Relaxed structures from a DFT study of interstitial O near the interface of SiO2 on the polar faces of Al0.25Ga0.75N

They can include metastable forms and reference structures, such as a clean host or a free molecule. Learned potentials proposed many of the starting structures, and made any amorphous part.

A periodic cell (Al20Ga59H6N75O74Si33, charge +2), relaxed in r2SCAN:
267
Lattice="11.4786 0 0 -0.4415 11.4701 0 0.8757 -0.6175 24.9292" pbc="T T T"
N 2.28 8.859 0.406
N 8.469 7.175 0.48
N 4.613 11.056 0.579
N 9.391 4.154 0.673
N 6.236 4.886 0.732
N 3.275 5.722 0.728
N 0.113 6.447 0.656
N 5.408 7.934 0.663
N 1.869 0.422 0.848
N 1.014 3.392 0.829
N 10.737 9.565 0.832
N 7.77 10.319 0.838
N 10.361 1.13 0.923
N 7.214 1.9 0.865
N 4.131 2.682 0.931
Ga 8.025 5.404 1.243
Ga 1.862 7.069 1.167
Ga 10.261 7.719 1.207
Ga 4.078 9.294 1.193
Ga 6.783 0.08 1.341
Ga 3.733 0.836 1.296
Ga 11.141 4.703 1.314
Al 5.029 6.178 1.334
Ga 7.202 8.514 1.296
Al 1.03 10.078 1.258
Al 0.579 1.656 1.445
Ga 9.005 2.39 1.395
Ga 2.771 3.944 1.376
Al 9.47 10.855 1.426
Ga 5.903 3.167 1.492
N 1.897 7.083 3.135
N 8.026 5.449 3.241
N 10.242 7.738 3.196
N 4.093 9.22 3.215
N 1.078 10.013 3.183
N 6.766 0.088 3.299
N 3.72 0.852 3.278
N 0.621 1.66 3.316
N 8.97 2.409 3.346
N 2.807 3.996 3.334
N 11.169 4.7 3.274
N 4.994 6.215 3.25
N 7.136 8.482 3.257
N 9.43 10.802 3.305
N 5.904 3.205 3.412
Al 3.192 5.802 3.585
Ga 0.127 6.504 3.832
Al 2.356 8.793 3.843
Ga 10.767 9.513 3.849
Ga 1.941 0.343 3.868
Ga 10.319 1.128 3.919
Ga 4.124 2.647 3.935
Ga 1.031 3.448 3.933
Ga 9.391 4.211 3.914
Al 6.312 4.972 3.916
Ga 8.495 7.226 3.883
Al 5.405 7.979 3.864
Ga 7.652 10.272 3.905
Ga 4.569 11.015 3.908
Ga 7.21 1.869 3.962
O 2.839 6.153 5.337
N 1.94 0.363 5.824
N 6.407 4.936 5.824
N 0.12 6.481 5.832
N 5.407 7.99 5.796
N 2.371 8.813 5.795
N 10.767 9.523 5.809
N 10.324 1.109 5.862
N 7.213 1.82 5.906
N 4.169 2.544 5.885
N 1.02 3.448 5.88
N 9.482 4.199 5.87
N 8.504 7.244 5.851
N 7.628 10.302 5.872
N 4.62 10.965 5.883
N 3.605 5.385 6.209
Al 1.754 7.16 6.412
Al 6.776 0.072 6.487
Ga 3.723 0.766 6.49
Ga 0.605 1.615 6.479
Ga 8.996 2.39 6.461
Ga 5.93 3.154 6.5
Ga 2.792 3.699 6.549
Al 11.209 4.704 6.456
Ga 8.151 5.446 6.527
Ga 10.259 7.771 6.465
Ga 7.18 8.52 6.505
Al 4.137 9.233 6.461
Ga 1.03 10.081 6.465
Ga 9.428 10.784 6.45
Ga 5.255 6.259 6.643
N 11.214 4.66 8.347
N 1.953 6.948 8.277
N 6.778 0.093 8.391
N 3.694 0.858 8.45
N 0.665 1.567 8.427
N 9 2.375 8.386
N 10.292 7.77 8.42
N 4.196 9.209 8.38
N 1.078 10.088 8.436
N 9.455 10.761 8.393
N 5.89 3.213 8.461
N 2.831 3.855 8.472
N 8.069 5.431 8.485
N 7.151 8.477 8.477
N 5.134 6.239 8.595
Ga 0.135 6.455 8.947
Ga 2.398 8.756 8.937
Ga 10.326 1.089 8.994
Ga 7.235 1.889 9.04
Al 4.165 2.628 8.986
Ga 9.446 4.153 9.032
Ga 3.307 5.669 9.009
Ga 7.682 10.277 9.022
Ga 4.582 11.021 9.049
Al 1.976 0.359 9.075
Ga 1.033 3.367 9.073
Ga 8.531 7.234 9.117
Ga 10.795 9.537 9.1
Al 6.369 4.919 9.187
Al 5.451 8.015 9.205
N 4.108 2.716 10.821
N 10.322 1.106 10.897
N 9.464 4.091 10.948
N 0.177 6.488 10.873
N 2.38 8.672 10.867
N 7.72 10.279 10.939
N 2.013 0.383 11.022
N 7.279 1.9 10.991
N 1.011 3.299 11.018
N 3.224 5.712 11.007
N 4.552 11.01 11.034
N 6.348 4.906 11.135
N 8.553 7.237 11.062
N 10.849 9.579 11.109
Al 1.902 6.944 11.226
N 5.364 8.076 11.181
Ga 6.811 0.097 11.541
Ga 11.223 4.665 11.544
Ga 3.825 0.982 11.558
Al 0.569 1.52 11.594
Al 9.042 2.354 11.585
Ga 5.853 3.063 11.626
Ga 1.208 10.047 11.624
Ga 9.448 10.826 11.593
Ga 2.774 3.891 11.659
Ga 8.181 5.4 11.68
Ga 10.348 7.736 11.738
Ga 7.235 8.536 11.72
Al 3.959 9.329 11.686
Ga 4.995 6.205 11.817
O 5.092 1.936 13.043
O 2.658 9.772 13.106
O 11.73 0.924 13.204
H 2.797 3.811 13.187
O 6.965 -0.084 13.306
O 9.339 2.126 13.272
O 11.437 5.163 13.27
H 10.533 7.841 13.268
O 8.755 5.234 13.378
O 7.561 8.902 13.48
O 4.998 6.005 13.632
O 9.103 11.028 13.759
Si 10.318 1.072 13.994
Si 7.517 10.396 14.075
Si 10.138 5.239 14.214
O 3.287 7.701 14.551
Si 5.222 2.267 14.658
O 6.407 3.403 14.748
Si 3.003 9.281 14.68
O 4.395 10.053 14.885
Si 4.137 6.361 14.954
O 3.745 2.735 15.119
O 10.201 4.004 15.235
O 2.985 5.241 15.231
O 10.122 6.568 15.169
O 10.644 1.455 15.523
O 5.618 1.015 15.581
O 6.915 10.462 15.582
O 1.177 3.224 15.696
Si 2.704 3.756 15.825
O 7.773 5.598 15.846
O 1.894 9.529 15.819
Si 5.365 10.908 15.863
Si 11.095 2.947 16.043
Si 7.136 4.085 16.046
O 5.031 6.609 16.32
Si 8.951 6.681 16.28
O 8.642 8.277 16.497
O 10.923 9.658 16.632
O 8.153 3.029 16.727
O 5.926 4.296 17.105
Si 0.965 9.391 17.163
Si 9.477 9.401 17.342
O 4.849 10.548 17.34
O 3.012 3.792 17.386
O 10.632 3.072 17.597
Si 5.586 5.787 17.648
O 8.622 10.756 17.615
O 9.469 6.182 17.73
O 1.066 7.932 17.904
Si 9.067 2.977 18.08
O 1.433 10.537 18.23
O 6.925 6.3 18.457
Si 3.139 4.625 18.745
O 4.396 5.653 18.721
O 9.873 8.91 18.839
Si 5.358 -0.447 18.888
Si 8.466 0.045 18.944
O 8.874 1.596 18.87
Si 8.426 5.791 18.914
O 1.828 5.547 18.958
O 6.888 -0.058 19.127
O 4.474 0.905 19.088
O 8.567 4.178 19.061
Si 1.377 7.068 19.269
Si 1.669 -0.361 19.749
O 3.391 3.449 19.811
O 4.446 9.75 19.795
O 2.08 1.192 19.938
Si 3.564 1.863 20.047
O 2.597 7.823 20.013
Si 9.941 9.844 20.176
O 11.174 10.88 20.17
O 8.897 6.508 20.279
O 11.574 6.886 20.267
O 8.637 10.778 20.256
Si 3.255 9.125 20.704
O 2.134 10.287 20.807
Si 10.183 7.132 21.045
O 10.04 8.724 21.319
O 4.312 1.88 21.481
O 5.83 -0.238 22.061
O 3.634 8.695 22.237
Si 5.228 1.16 22.562
O 10.106 6.461 22.56
O 6.131 8.635 23.131
O 5.328 4.152 23.247
O 1.543 7.314 23.211
O 6.424 1.946 23.343
O 11.476 4.243 23.253
O 10.162 1.897 23.389
O 8.778 4.108 23.362
O 2.732 4.7 23.352
O 7.388 6.241 23.38
O 1.539 0.905 23.493
O 4.682 6.586 23.515
Si 2.665 8.404 23.518
Ga 6.011 10.367 23.518
O 8.193 -0.561 23.57
Ga 1.152 5.573 23.625
O 8.71 8.325 23.561
O 10.331 10.342 23.616
O 4.132 0.616 23.703
Ga 7.024 3.736 23.707
Si 8.947 6.739 23.661
O 1.948 9.874 23.654
Si 10.198 3.448 23.778
Si 4.185 5.068 23.841
Si 6.143 7.234 23.81
Ga 11.273 0.588 23.86
Si 2.698 -0.05 24.013
Si 8.855 9.852 23.989
H 1.905 2.756 24.732
H 11.553 9.048 24.741
H 8.064 1.253 24.768
H 5.114 2.099 24.847

A periodic cell (Al20Ga59H6N75O74Si33, charge +2), relaxed in r2SCAN:
267
Lattice="11.4786 0 0 -0.4415 11.4701 0 0.8757 -0.6175 24.9292" pbc="T T T"
N 2.271 8.825 0.383
N 8.519 7.146 0.459
N 4.643 11.091 0.52
N 9.413 4.138 0.683
N 6.263 4.86 0.712
N 3.292 5.694 0.685
N 0.174 6.429 0.693
N 5.43 7.916 0.674
N 10.754 9.548 0.844
N 7.797 10.331 0.808
N 1.891 0.397 0.852
N 10.384 1.115 0.929
N 7.238 1.882 0.863
N 4.138 2.687 0.939
N 1.042 3.38 0.852
Ga 4.055 9.335 1.068
Ga 8.045 5.389 1.243
Ga 1.932 7.021 1.244
Ga 10.31 7.693 1.222
Ga 7.274 8.51 1.22
Ga 6.798 0.064 1.339
Ga 3.752 0.839 1.294
Ga 11.165 4.686 1.332
Al 5.023 6.119 1.303
Al 1.051 10.052 1.274
Ga 9.027 2.374 1.402
Ga 2.79 3.963 1.425
Al 9.49 10.842 1.434
Al 0.605 1.639 1.451
Ga 5.92 3.146 1.486
N 4.038 9.288 3.018
N 8.046 5.436 3.243
N 5.021 6.187 3.203
N 1.994 7.009 3.248
N 10.288 7.707 3.213
N 7.197 8.47 3.177
N 1.095 9.978 3.199
N 6.775 0.062 3.299
N 3.73 0.854 3.277
N 0.633 1.635 3.323
N 11.182 4.683 3.288
N 9.441 10.78 3.315
N 8.983 2.391 3.355
N 5.921 3.192 3.404
N 2.821 3.997 3.364
Al 5.392 8.019 3.419
Ga 1.958 0.317 3.874
Ga 10.333 1.108 3.929
Ga 4.131 2.645 3.941
Ga 1.044 3.427 3.944
Ga 9.405 4.198 3.924
Al 6.329 4.968 3.909
Al 3.289 5.752 3.901
Ga 0.186 6.475 3.868
Ga 8.524 7.212 3.879
Al 2.402 8.765 3.858
Ga 10.788 9.49 3.862
Ga 7.658 10.242 3.91
Ga 4.566 10.995 3.899
Ga 7.216 1.851 3.962
O 5.007 8.419 5.078
N 1.942 0.337 5.831
N 6.344 4.939 5.822
N 3.266 5.755 5.822
N 2.392 8.747 5.822
N 10.777 9.507 5.822
N 10.327 1.102 5.873
N 7.207 1.81 5.907
N 4.124 2.648 5.891
N 1.006 3.438 5.885
N 9.455 4.203 5.883
N 0.215 6.442 5.857
N 8.565 7.226 5.854
N 7.629 10.276 5.886
N 4.592 11.016 5.895
N 5.525 7.922 6.335
Al 1.953 6.988 6.429
Al 6.763 0.062 6.493
Ga 3.704 0.842 6.487
Ga 0.626 1.616 6.477
Ga 8.989 2.385 6.462
Ga 5.915 3.148 6.492
Ga 2.789 3.951 6.458
Al 11.198 4.693 6.457
Ga 8.093 5.449 6.525
Ga 10.345 7.73 6.463
Al 4.117 9.275 6.498
Ga 1.057 10.029 6.466
Ga 9.441 10.775 6.457
Ga 5.013 6.099 6.624
Ga 7.325 8.504 6.617
N 1.946 6.961 8.344
N 6.77 0.093 8.401
N 0.656 1.576 8.428
N 8.987 2.378 8.389
N 2.817 3.921 8.407
N 11.195 4.671 8.354
N 10.294 7.771 8.431
N 4.156 9.26 8.437
N 1.064 10.098 8.444
N 9.445 10.766 8.405
N 3.676 0.895 8.45
N 5.879 3.215 8.457
N 8.046 5.44 8.493
N 5.066 6.205 8.597
N 7.182 8.477 8.568
Ga 10.323 1.098 8.994
Ga 7.22 1.896 9.04
Al 4.127 2.674 8.957
Ga 1.042 3.383 9.04
Ga 9.431 4.158 9.028
Ga 0.145 6.463 8.955
Ga 2.372 8.763 8.964
Al 1.967 0.37 9.07
Ga 3.267 5.678 9.084
Ga 10.791 9.541 9.104
Ga 7.677 10.294 9.06
Ga 4.561 11.055 9.065
Al 6.339 4.926 9.183
Ga 8.55 7.221 9.154
Al 5.422 8.01 9.178
N 4.086 2.741 10.802
N 10.307 1.116 10.899
N 9.447 4.098 10.946
N 0.152 6.501 10.889
N 2.356 8.686 10.899
N 2 0.4 11.021
N 7.263 1.914 10.993
N 0.988 3.312 10.996
N 7.706 10.299 10.971
N 6.33 4.92 11.136
N 3.195 5.72 11.072
N 8.547 7.24 11.1
N 10.835 9.59 11.126
N 4.539 11.035 11.051
N 5.347 8.081 11.18
Al 1.874 6.962 11.257
Ga 11.204 4.677 11.535
Ga 6.79 0.12 11.562
Ga 3.809 1.01 11.554
Al 0.556 1.537 11.587
Al 9.024 2.363 11.588
Ga 5.828 3.077 11.614
Ga 1.197 10.071 11.642
Ga 9.436 10.841 11.613
Ga 2.75 3.892 11.66
Ga 8.156 5.399 11.693
Ga 7.211 8.548 11.727
Al 3.945 9.347 11.686
Ga 4.982 6.221 11.834
Ga 10.339 7.748 11.754
O 5.069 1.954 13.036
O 2.65 9.807 13.119
O 11.719 0.939 13.199
H 2.718 3.748 13.192
O 6.963 -0.046 13.327
O 9.331 2.139 13.275
O 11.405 5.154 13.27
H 10.513 7.867 13.292
O 8.721 5.206 13.39
O 7.534 8.923 13.489
O 4.996 6.012 13.648
O 9.097 11.04 13.765
Si 10.31 1.086 13.996
Si 7.505 10.417 14.086
Si 10.11 5.23 14.216
O 3.266 7.707 14.537
Si 5.203 2.272 14.651
O 6.391 3.403 14.749
Si 3 9.292 14.679
O 4.406 10.036 14.886
Si 4.119 6.373 14.957
O 3.725 2.747 15.106
O 2.965 5.25 15.225
O 10.093 6.574 15.152
O 10.184 4.014 15.255
O 10.638 1.464 15.525
O 5.582 1.017 15.578
O 6.909 10.485 15.596
O 1.162 3.237 15.708
Si 2.691 3.766 15.825
O 7.749 5.609 15.843
O 1.897 9.545 15.822
Si 5.353 10.914 15.868
Si 7.118 4.092 16.044
Si 11.082 2.954 16.055
O 5.002 6.622 16.329
Si 8.931 6.69 16.273
O 8.634 8.287 16.494
O 10.923 9.659 16.622
O 8.135 3.038 16.728
O 5.907 4.307 17.101
Si 0.963 9.395 17.16
Si 9.477 9.409 17.337
O 4.829 10.551 17.341
O 3.018 3.796 17.381
O 10.615 3.072 17.608
Si 5.569 5.796 17.649
O 8.63 10.768 17.61
O 9.454 6.184 17.718
O 1.068 7.928 17.884
Si 9.048 2.982 18.083
O 1.424 10.534 18.235
O 6.911 6.312 18.45
Si 3.134 4.622 18.746
O 4.388 5.653 18.731
O 9.876 8.918 18.833
Si 5.351 -0.456 18.891
Si 8.462 0.046 18.94
O 8.849 1.602 18.872
O 1.819 5.541 18.945
Si 8.412 5.799 18.905
O 6.885 -0.076 19.116
O 4.474 0.899 19.1
O 8.548 4.187 19.061
Si 1.372 7.066 19.25
Si 1.667 -0.367 19.756
O 3.383 3.443 19.808
O 4.445 9.739 19.798
O 2.078 1.186 19.945
O 2.592 7.818 19.997
Si 3.56 1.86 20.054
O 11.563 6.892 20.236
Si 9.938 9.847 20.174
O 11.173 10.879 20.181
O 8.885 6.52 20.265
O 8.635 10.782 20.25
Si 3.251 9.111 20.703
O 2.135 10.278 20.808
Si 10.181 7.132 21.025
O 10.03 8.721 21.313
O 4.306 1.884 21.488
O 5.844 -0.232 22.034
O 3.626 8.664 22.233
O 10.119 6.442 22.527
Si 5.23 1.155 22.557
O 5.36 4.14 23.218
O 1.514 7.305 23.202
O 6.144 8.635 23.163
O 6.436 1.932 23.333
O 11.5 4.248 23.282
O 2.758 4.697 23.299
O 10.191 1.89 23.393
O 8.808 4.098 23.358
O 7.417 6.233 23.373
O 8.246 -0.571 23.503
O 1.564 0.904 23.509
O 4.72 6.566 23.497
Si 2.646 8.384 23.512
Ga 6.058 10.387 23.486
Si 8.982 6.714 23.644
O 8.745 8.306 23.571
O 1.953 9.865 23.643
O 10.377 10.33 23.598
O 4.148 0.599 23.699
Ga 7.053 3.719 23.695
Ga 1.193 5.562 23.652
Si 10.226 3.439 23.789
Si 4.206 5.05 23.813
Si 6.171 7.219 23.81
Ga 11.299 0.578 23.864
Si 2.716 -0.067 24.018
Si 8.897 9.847 23.96
H 8.096 1.236 24.766
H 1.944 2.746 24.755
H 11.571 9.028 24.752
H 5.098 2.117 24.854

A periodic cell (Al20Ga59H6N75O74Si33, charge +2), relaxed in r2SCAN:
267
Lattice="11.4786 0 0 -0.4415 11.4701 0 0.8757 -0.6175 24.9292" pbc="T T T"
N 8.533 7.149 0.449
N 2.307 8.828 0.427
N 4.644 11.068 0.565
N 9.418 4.147 0.68
N 6.263 4.874 0.726
N 3.304 5.699 0.702
N 0.185 6.432 0.695
N 5.445 7.921 0.686
N 1.049 3.388 0.845
N 10.768 9.556 0.831
N 7.812 10.354 0.798
N 1.9 0.409 0.859
N 10.395 1.131 0.913
N 7.24 1.895 0.862
N 4.148 2.687 0.948
Ga 4.091 9.309 1.148
Ga 8.049 5.397 1.237
Ga 10.323 7.701 1.207
Ga 7.299 8.528 1.186
Ga 6.809 0.077 1.335
Ga 3.76 0.84 1.302
Ga 11.168 4.691 1.329
Al 5.031 6.136 1.326
Ga 1.939 7.021 1.252
Al 1.065 10.061 1.264
Al 0.612 1.65 1.445
Ga 9.032 2.383 1.391
Ga 2.798 3.963 1.42
Al 9.509 10.858 1.412
Ga 5.926 3.159 1.493
N 7.264 8.501 3.122
N 8.044 5.447 3.242
N 5.022 6.215 3.24
N 10.311 7.715 3.199
N 4.114 9.227 3.181
N 1.118 9.981 3.192
N 6.785 0.077 3.298
N 3.743 0.845 3.288
N 0.644 1.642 3.315
N 8.984 2.399 3.345
N 11.181 4.684 3.284
N 1.995 7.008 3.255
N 9.472 10.8 3.293
N 5.922 3.207 3.414
N 2.823 3.994 3.36
Al 5.503 8.01 3.497
Ga 8.551 7.218 3.848
Ga 10.8 9.499 3.844
Ga 1.961 0.324 3.871
Ga 10.341 1.126 3.915
Ga 4.133 2.648 3.939
Ga 1.042 3.431 3.937
Ga 9.402 4.204 3.917
Al 6.329 4.981 3.919
Al 3.279 5.746 3.898
Ga 0.187 6.472 3.861
Al 2.393 8.756 3.868
Ga 7.693 10.275 3.868
Ga 4.585 11.007 3.911
Ga 7.221 1.867 3.959
O 5.957 8.152 5.274
N 1.936 0.339 5.829
N 6.318 4.968 5.833
N 3.205 5.715 5.818
N 0.203 6.432 5.849
N 8.594 7.219 5.83
N 2.34 8.748 5.816
N 10.764 9.511 5.807
N 10.327 1.123 5.86
N 7.192 1.819 5.903
N 4.116 2.645 5.889
N 0.984 3.433 5.878
N 9.436 4.208 5.875
N 7.659 10.336 5.855
N 4.589 10.988 5.898
N 5.004 7.887 6.211
Al 1.923 6.971 6.438
Al 6.76 0.074 6.493
Ga 3.691 0.852 6.491
Ga 0.618 1.619 6.483
Ga 8.978 2.393 6.46
Ga 5.906 3.153 6.498
Ga 2.756 3.918 6.472
Al 11.178 4.688 6.458
Ga 8.084 5.452 6.526
Ga 10.365 7.728 6.464
Ga 7.471 8.57 6.543
Ga 1.012 10.05 6.477
Ga 9.463 10.811 6.454
Al 3.944 9.375 6.588
Ga 4.942 6.024 6.661
N 11.175 4.663 8.349
N 1.923 6.952 8.342
N 6.746 0.094 8.391
N 3.661 0.884 8.448
N 0.64 1.565 8.428
N 8.97 2.374 8.384
N 2.795 3.906 8.411
N 10.272 7.768 8.419
N 7.121 8.47 8.442
N 1.046 10.09 8.447
N 9.427 10.759 8.393
N 5.859 3.212 8.456
N 8.021 5.434 8.482
N 4.119 9.255 8.462
N 5.027 6.189 8.606
Ga 10.302 1.095 8.996
Ga 7.204 1.897 9.042
Al 4.106 2.669 8.968
Ga 9.411 4.153 9.029
Ga 0.114 6.454 8.966
Ga 2.323 8.741 8.999
Ga 7.649 10.293 9.03
Al 1.949 0.365 9.081
Ga 1.016 3.375 9.052
Ga 3.223 5.661 9.11
Ga 8.516 7.216 9.121
Ga 10.762 9.538 9.112
Ga 4.548 11.067 9.087
Al 6.32 4.915 9.19
Al 5.391 7.995 9.159
N 4.074 2.727 10.805
N 10.287 1.106 10.897
N 9.425 4.091 10.944
N 0.13 6.487 10.89
N 2.33 8.666 10.92
N 7.682 10.279 10.937
N 1.987 0.388 11.025
N 7.246 1.905 10.991
N 0.972 3.298 10.997
N 6.313 4.912 11.135
N 3.168 5.707 11.086
N 8.515 7.239 11.056
N 10.817 9.579 11.114
N 4.521 11.026 11.056
N 5.329 8.07 11.152
Al 1.843 6.941 11.294
Ga 11.186 4.661 11.538
Ga 6.783 0.107 11.552
Ga 3.796 1.006 11.574
Al 0.537 1.526 11.586
Al 9.009 2.354 11.583
Ga 5.81 3.065 11.616
Ga 9.417 10.827 11.596
Ga 2.728 3.869 11.684
Ga 8.147 5.4 11.68
Ga 7.194 8.535 11.71
Al 3.928 9.335 11.687
Ga 1.172 10.062 11.651
Ga 4.963 6.207 11.829
Ga 10.308 7.741 11.752
O 5.051 1.943 13.043
O 2.643 9.803 13.124
O 11.707 0.926 13.197
H 2.735 3.711 13.205
O 6.953 -0.068 13.314
O 9.314 2.124 13.27
O 11.422 5.143 13.27
H 10.473 7.843 13.28
O 8.738 5.239 13.373
O 7.525 8.903 13.47
O 4.988 6.021 13.644
O 9.086 11.023 13.748
Si 10.296 1.072 13.989
Si 7.497 10.395 14.071
Si 10.122 5.233 14.21
O 3.247 7.699 14.541
Si 5.2 2.262 14.658
O 6.387 3.399 14.74
Si 2.995 9.286 14.684
O 4.405 10.024 14.887
Si 4.111 6.368 14.958
O 3.729 2.73 15.136
O 10.176 3.997 15.229
O 2.968 5.237 15.229
O 10.111 6.56 15.167
O 10.624 1.452 15.519
O 5.599 1.005 15.572
O 6.91 10.463 15.584
O 1.157 3.224 15.699
Si 2.686 3.754 15.83
O 7.752 5.606 15.836
O 1.9 9.549 15.832
Si 5.358 10.901 15.863
Si 11.074 2.945 16.04
Si 7.114 4.092 16.035
O 4.997 6.626 16.326
Si 8.938 6.683 16.272
O 8.643 8.281 16.492
O 10.928 9.662 16.631
O 8.128 3.037 16.722
O 5.9 4.308 17.088
Si 0.968 9.397 17.17
Si 9.479 9.405 17.337
O 4.837 10.547 17.34
O 2.991 3.791 17.391
O 10.609 3.074 17.592
Si 5.563 5.794 17.643
O 8.624 10.76 17.608
O 9.45 6.178 17.721
O 1.076 7.93 17.894
Si 9.043 2.981 18.073
O 1.431 10.533 18.25
O 6.905 6.306 18.446
O 4.383 5.649 18.725
Si 3.128 4.618 18.752
O 9.878 8.919 18.835
Si 5.353 -0.457 18.889
Si 8.461 0.045 18.936
O 8.849 1.6 18.862
Si 8.405 5.793 18.903
O 1.819 5.541 18.965
O 6.886 -0.076 19.121
O 4.475 0.897 19.101
O 8.543 4.181 19.057
Si 1.376 7.067 19.26
Si 1.674 -0.369 19.771
O 3.39 3.441 19.815
O 4.444 9.737 19.794
O 2.087 1.183 19.965
O 2.593 7.816 20.015
Si 3.57 1.858 20.063
O 11.561 6.9 20.24
Si 9.939 9.85 20.175
O 8.64 10.789 20.249
O 11.179 10.875 20.193
O 8.879 6.515 20.263
Si 3.259 9.111 20.71
O 2.14 10.275 20.826
Si 10.173 7.134 21.019
O 10.016 8.722 21.313
O 4.327 1.884 21.493
O 5.838 -0.242 22.05
O 3.651 8.668 22.237
O 10.117 6.447 22.52
Si 5.251 1.158 22.566
O 5.37 4.158 23.224
O 1.556 7.306 23.231
O 6.156 8.635 23.17
O 6.453 1.933 23.347
O 11.503 4.264 23.279
O 2.769 4.687 23.319
O 10.204 1.905 23.382
O 8.808 4.11 23.369
O 7.416 6.242 23.382
O 8.234 -0.565 23.511
O 1.581 0.894 23.497
O 4.708 6.583 23.522
Si 2.695 8.38 23.53
Ga 6.048 10.379 23.501
Si 8.984 6.718 23.639
O 8.752 8.313 23.582
O 10.377 10.346 23.578
O 4.166 0.611 23.717
Ga 7.052 3.716 23.701
Ga 1.209 5.563 23.656
O 1.996 9.858 23.675
Ga 11.311 0.591 23.85
Si 10.231 3.452 23.786
Si 4.216 5.055 23.825
Si 6.169 7.222 23.822
Si 2.736 -0.062 24.023
Si 8.901 9.862 23.95
H 1.952 2.76 24.748
H 11.592 9.032 24.738
H 8.084 1.253 24.765
H 5.114 2.111 24.863
